DFT results

| Compound | Space group | Case | Functional | Remark | Result |
|---|---|---|---|---|---|
| reaction SiCl4* → SiCl3* + Cl* on Si-terminated PtSi(011) (axes b < a < c) precovered with 3.8 CH3 per nm² | - | cell cross-section 1.58 nm^2 | harmonic transition-state theory on RPBE//rev-vdW-DF2 | the saddle is mainly another motion than the bond's breaking; may be too fast, as any rise to the separated fragments isn't counted; the reactant is unbound in this method, so this means little | log10 of the forward rate constant in s⁻¹ (200 °C) 3.9; log10 of the forward rate constant in s⁻¹ (300 °C) 5.3; log10 of the forward rate constant in s⁻¹ (400 °C) 6.3 |
| amorphous InGaZnO4 with 6.9 OH per nm² | - | band of the O-H stretch of weakly hydrogen-bonded OH bonded to two Zn (one mode per cell) at the reacting site before the step O-H* + O-MoO2Cl* → (O)2MoO2* + HCl (earlier: MoO2Cl2 binds at O-H and loses Cl as HCl), 1.2 nm² cell | rev-vdW-DF2 | such values missed their lab check in r2SCAN+rVV10; one small patch, and a learned potential made the glass | harmonic wavenumber 3599 cm-1 |
| NH₂/NH₃-terminated AlN(0001) (3:1, one adsorbate on each top Al atom) | - | F atom (in HF; bonded to H; accepting 2 H bonds from N, donating an H bond to N) of reacted ClF3 (split into ClF2 (with no bond to the surface) and F (on H)), areal coverage of 1.00 per square nanometer | HSE06 ΔSCF on r2SCAN+rVV10 geometries | its lab check passed, but had no case like this; the slab has an unscreened polarization field; the slab's own field lowers the top's lines by roughly 0.55 eV against the substrate's; other products may be lower | core-level F 1s binding energy (from the vacuum level of the adsorbate-free surface, calibrated to one measured line) 687.34 eV |
| reaction Rh(C2H4)2(acac)* → Rh(C2H4)(acac)* + C2H4* on Rh(111) precovered with 5.7 NH per nm² | - | 1.57 nm² cell, acac: acetylacetonate | rev-vdW-DF2 | this method missed its lab check on clean surfaces' barriers; the barrier may be far too high, as the path may not begin at the reactant's lowest pose; any barrier to entering the layer is left out; DFT didn't follow the whole path | energy of the transition state relative to the gas-phase reactant 0.10 eV |
| amorphous In-Ga-Zn oxide (In:Ga:Zn = 1:1:4) | - | O atom (bonded to 1 In and 3 Zn at 1.93 to 2.18 Å), defect-free, quenched sample 5 | DFT-r2SCAN | such values missed their lab check; a learned potential made the glass | quadrupole coupling C_Q of ¹⁷O -3.96 MHz; field-gradient asymmetry η 0.40 |
| Si–N bond cleavage in SiF₃-N(CH₃)₂ (a cluster model of SiCN) by H₃PO₄ in aqueous solution | - | 3 additional explicit H₂O, etchant at 1 mol L⁻¹, associative reaction path | PBE0-D3(BJ)/SMD//B3LYP-D4 | this method missed its lab check; another path, with a much lower barrier, may be taken instead; rough, as its top isn't a saddle; ωB97M-V's Si-N barriers are far below those from measured etch rates | Gibbs energy barrier at 25 °C (largest rise from the reactants or any minimum reached first) 63.5 kJ/mol; log10 of the Eyring rate per bond in s⁻¹ (25 °C, 1 mol/L of etchant) 1.7 |
| F-terminated α-quartz SiO₂(0001) (9.7 F/nm²) | - | etch step (*O)SiF3 + CF4(g) → *OCF3 + SiF4(g) (CF4 breaking the last Si-O back bond; once the site has reacted with 1 HF), supercell cross-section 1.44 nm² | r2SCAN+rVV10 | one edge is a state of the slab's back | lowest unoccupied level of the slab (after the step, with any gaseous product gone, relative to vacuum) -2.65 eV |
| wurtzite gallium(III) nitride | - | B_Ga–Ca_Ga complex, charge 0, spin 1/2, about Cs symmetry, nucleus: Ga with 4 N at 1.88 to 1.96 Å, 1.96 Å from the atom with the most spin, mean of 2 alike | DFT-HSE06 | - | quadrupole coupling eQVzz/h of ⁶⁹Ga 19.4 MHz; field-gradient asymmetry η 0.64; net spin on the atom (in its Voronoi cell) -0.005 electrons; net s spin on the atom (in its PAW sphere) -0.005 electrons; net p spin on the atom (in its PAW sphere) -0.011 electrons; net d spin on the atom (in its PAW sphere) 0.009 electrons |
| monoclinic (P21/c) Hf0.25Zr0.75O2 with Sc on 12.5% of the cation sites and compensating vacancies on 3.12% of the O sites | - | stress-free, one quasi-random Zr21Hf7Sc4O62 cell | r2SCAN+rVV10 | not checked against measurements | theoretical band gap (counting any defect levels) 3.9 eV |
| diamond-cubic Ge | Fd-3m | Bi on Ge's site next to C on Ge's site, at the measured lattice, charge 0, spin 1/2, about C3v symmetry, nucleus: Ge with 4 Ge at 2.45 Å, 10.5 Å from the atom with the most spin, mean of 3 alike | PBEsol on HSE06 geometries | - | net spin on the atom (in its Voronoi cell) 0.009 electrons |
| AlInP₂ | P-4m2, no. 115 | Zn_In center | DD-RSH-CAM | this charge state isn't settled | distance from the Zn atom to its nearest neighbour, P (charge 0) 2.39 Å; displacement of the Zn atom from the lattice site (charge 0) 0.07 Å; distance from the Zn atom to its nearest neighbour, P (charge -1) 2.42 Å; displacement of the Zn atom from the lattice site (charge -1) 0.01 Å |
| near-interface As dangling bond with two As-Ga back bonds in Al₂O₃/As-terminated GaAs(001) | - | 0.7 Å into the GaAs from interface 1, the upper As-terminated (001) face of GaAs against Al2O3, total charge +1, reaction: As-H → bare As + H in a nearby bond | HSE06 + transition-state theory with a kT/h prefactor | one path at one site in one model; a route with other bond changes is lower; the bonds that change differ from those named; not checked against measurements | log10 of the zero-point-corrected reverse rate per second (at 125 °C) 5.5; log10 of the zero-point-corrected reverse rate per second (at 400 °C) 8.7 |
| gas-phase conversion of RhCl₃ to Rh(SiCl₃)Cl₂ via silylation by SiHCl₃ with release of HCl | - | - | transition-state theory with Eckart tunneling on PW6B95-D3(BJ)//ωB97X-D3(BJ) | not checked against measurements; a ground state's spin is unsure; overstated, as the saddle lies below the reactants | log10 of the rate constant in cm³ molecule⁻¹ s⁻¹ (100 °C, high-pressure limit) -9.6; log10 of the rate constant in cm³ molecule⁻¹ s⁻¹ (200 °C, high-pressure limit) -9.6; log10 of the rate constant in cm³ molecule⁻¹ s⁻¹ (300 °C, high-pressure limit) -10.0; log10 of the rate constant in cm³ molecule⁻¹ s⁻¹ (400 °C, high-pressure limit) -10.5 |
| Ti diffusion along the Σ5 (001) twist grain boundary in bcc Mo | - | - | DFT-PBEsol | the same calculation in r2SCAN missed its lab check | energy of the substitutional Ti above the most stable state of Ti there 0.00 eV; energy of the pair of substitutional Ti and a vacancy on Mo sites above the most stable state of Ti there 1.41 eV; energy of the Ti interstitial or interstitialcy above the most stable state of Ti there 1.99 eV |
| second TS in the aqueous Ge-O bond-breaking reaction between HF and the Ge(OGeH₃)₂(OH)-OGeH₃ cluster model of GeO₂ | - | 3 further explicit waters, etchant at 1 mol/L, associative path; at this point: H transfer | ωB97M-V/SMD//B3LYP-D4 | - | Ge-O Wiberg bond order (bond to the leaving group) 0.63; intrinsic atomic orbital charge on the central Ge 1.73 e; intrinsic atomic orbital charge on the leaving O -0.93 e |
| gaseous GaMe2(hmds) | - | name: (bis(trimethylsilyl)amido)dimethylgallium | B2GP-PLYP-D3(BJ)//ωB97X-D3(BJ) | - | vertical ionization energy 8.32 eV |
| interstitial O near the interface of amorphous ZrO2 on amorphous Al2O3 | - | 0.9 Å into the amorphous Al2O3 from interface 1, bonded to 2 Al + 1 Zr at charge +2, bonded to 3 Al at charge -2 | DFT-HSE06 | one site in one model; a metastable level; the defect moves or rebonds away from this site; not converged with the cell's size; this method missed its lab check; includes rebonding | mass-weighted displacement ΔQ between the charge states (+2/+1) 4.2 amu^½ Å |
| monoclinic ZrO2 | P21/c | Ge on Zr's site next to a vacancy of O, charge +1, spin 1/2, on the O site with 3 Zr at a mean 2.09 Å, about C1 symmetry, nucleus: O with 1 Ge at 1.82 Å and 2 Zr at 2.07 to 2.18 Å, 1.82 Å from the atom with the most spin | DD-PBE0 on HSE06 geometries | this charge is never the stable one | isotropic ¹⁷O hyperfine coupling a -42.5 MHz; axial ¹⁷O hyperfine coupling b (A∥ = a + 2b) -12.1 MHz; quadrupole coupling eQVzz/h of ¹⁷O -3.84 MHz; net spin on the atom (in its Voronoi cell) 0.075 electrons |
| amorphous HfO₂ with 6.7 F per nm², with adsorbed Cl₂ | - | not dissociated, surface concentration 0.84E14 cm-2 | r2SCAN+rVV10 | one small patch, and a learned potential made the glass; the surface is metastable, as it has a lower form | deformation energy of the surface 0.05 eV; deformation energy of the adsorbate 0.01 eV; interaction energy of the deformed adsorbate and surface -0.73 eV; nonlocal dispersion term of the adsorption energy -0.30 eV; zero-point energy change on adsorption 0.02 eV; highest harmonic wavenumber of the adsorbate 472 cm-1 |
| platinum | Fm-3m, no. 225 | kink in the {100}-microfaceted close-packed step (A step) on the (111) surface, from the unreconstructed (659) vicinal surface, kink spacing 9.7 Å, terrace width 9.1 Å | r2SCAN+rVV10 on rescaled PBEsol geometries | this method missed its lab check | kink formation energy 171 meV; mean distance between thermal kinks (estimated at 25 °C for independent kinks) 110 nm; mean distance between thermal kinks (estimated at 200 °C for independent kinks) 9.5 nm; mean distance between thermal kinks (estimated at 400 °C for independent kinks) 2.9 nm |
| Si₃Ge (P-4m2) doped with thallium to 3.8×10²⁰ cm⁻³ (3.12% of the germanium sites) | - | chemically ordered alloy, periodic neutral impurities, r2SCAN lattice of the undoped host, spin-orbit coupling neglected | HSE06 on r2SCAN geometries | not checked against measurements | energy of the conduction valley at 0.33 of the way from Γ to Z relative to the band edge (undoped host) 0.180 eV; change on doping in the energy of the conduction valley at 0.33 of the way from Γ to Z relative to the band edge 0.009 eV |
| gas-phase protolysis Ru(MeCp)2 + HCl → Ru(MeCp)Cl + MeCpH | - | MeCpH: 1-methylcyclopentadiene | r2SCAN-D4//ωB97X-D3(BJ) | the same calculation in ωB97M-V missed its lab check on activation energies; the saddle lies below the separated products | activation enthalpy at 298 K (from separated reactants, singlet path) 115.0 kJ/mol |
| Al(acac)I2(ads) → AlI₂(ads) + acac(ads) on Ni₂Al₃(10-11) with Al termination | - | acac: acetylacetonate | optB88-vdW//rev-vdW-DF2 | this method puts whole depositions too far uphill | reaction energy (each species adsorbed separately) 0.05 eV |
| non-crystalline Si₃N₄ with surface concentrations [NH₂] = 4.3 nm⁻² and [NH] = 4.3 nm⁻² | - | etch step (*N)3Si(NH2) + HCl(g) → (*N)3SiCl + NH3(g) (HCl replacing NH2), initial d(Si-N) = 1.73, 1.73, 1.79, 1.79 Å at the reacting Si, 1.73 Å bond broken, cell area 1.16 nm² | RPBE//r2SCAN+rVV10 | not checked against measurements; a proton is already shared or passed in the adsorbed state; one patch of a glass that a learned potential made; one site of one small amorphous model; the surface is metastable, as it has a lower form | adsorption energy before reaction (negative if bound) -0.70 eV |